Zr₃CN₂ [P-3m1] by DFT (r2SCAN) -> magnetic moment per atom 0.0 μ_B/atom
SrCaPd2H4 [Pmma] by DFT (r2SCAN) -> magnetic moment per atom 0.0 μ_B/atom
CuC₄N₃ [Ima2] by r2SCAN+D4 -> magnetic moment per atom 0.0 μ_B/atom
ThCr2Si2-type BaRu2As2 [I4/mmm] by r2SCAN+rVV10 -> magnetic moment per atom 0.0 μ_B/atom
NaOsCl₆ [R-3] by r2SCAN+rVV10 -> magnetic moment per atom 0.0 μ_B/atom
Sr₂HgPb [I4/mmm] by r2SCAN+rVV10 -> magnetic moment per atom 0.0 μ_B/atom
Cs2YAcS4 [R-3m] by DFT (r2SCAN) -> magnetic moment per atom 0.0 μ_B/atom
Ba₂La₂ZnW₂O₁₂ [R-3] by DFT (r2SCAN) -> magnetic moment per atom 0.0 μ_B/atom
cubic lead hafnate by r2SCAN+rVV10 -> magnetic moment per atom 0.0 μ_B/atom
YbInGa [P6₃mc] by DFT (r2SCAN) -> magnetic moment per atom 0.0 μ_B/atom
Hf₂TiSb [I-42m] by DFT (r2SCAN) -> magnetic moment per atom 0.0 μ_B/atom
BaPtN [P4₂/mmc] by DFT (r2SCAN) -> magnetic moment per atom 0.0 μ_B/atom
RbNi₂Se₃ [R-3m] by DFT (r2SCAN) -> magnetic moment per atom 0.0 μ_B/atom
Li₂LaAg [Cmcm] by DFT (r2SCAN) -> magnetic moment per atom 0.0 μ_B/atom
Li2Cd2AlP3 [Imm2] by DFT (r2SCAN) -> magnetic moment per atom 0.0 μ_B/atom
PtHg₂ [P4/mmm] by DFT (r2SCAN) -> magnetic moment per atom 0.0 μ_B/atom